The (100) surface plane of CoNiSi2 [P21] (8.8 Å thin film) was studied in GGA-PBEsol, where its work function Φ equals 5.04 eV. Within r2SCAN+rVV10, the (001) surface of NiAl5 [P2/m] (6.5 Å film) is found to have a work function Φ of 4.17 eV.